Computed values

A C atom (in C6H18N3Si; bonded to 3 H and N; C-N 1.45 Å) of reacted SiH(NMe2)3 (split into C6H18N3Si (on Pt) and H (on Pt)) on clean Pt(111) (coverage 0.94 × 10¹⁴ cm⁻²) was studied in r2SCAN on r2SCAN+rVV10 geometries (remark: other products may be lower), where its Bader atomic charge q(C) in the electronic ground state equals 0.41 e.

A C atom (in C5H7O2; bonded to 3 H and C; one of 2 alike) of reacted acetylacetone (enol) (split into C5H7O2 (on La) and H (on O)) on clean h-La2O3(0001) surface (coverage 0.83 × 10¹⁴ cm⁻²) was studied in r2SCAN on r2SCAN+rVV10 geometries (remark: other products may be lower; a little less sure, as it converged slowly), where its Bader charge of C with the core hole (hole charge included) equals -1.11 e and its change in adsorbate Bader electron population from the ground state to the core-hole state (overestimates electron transfer) equals 0.13.